Task: estimate the DFT-PBEsol result for the band of the O-H stretch of hydrogen-bonded OH bonded to Si (one mode per cell) at the reacting site before the step O-HfCl3* + glycol → O-HfCl2(OCH2CH2OH)* + HCl (earlier: HfCl4 binds at O-H and loses Cl as HCl) on SiO2(101) (α-cristobalite, 4.9 single silanols/nm²) (1.6 nm² supercell) (remark: not checked against measurements).
Answer: infrared band strength per cell for out-of-plane polarisation 130 km/mol